1. orthorhombic HfZr2N3 (001) (space group Immm), 9.6 Å film: optB86b-vdW work function Φ 3.11 eV
2. rhombohedral ScSbSe2Te (space group R3m), sheet, 3 layers: PBE+D3(BJ) (remark: doubtful) work function Φ 6.07 eV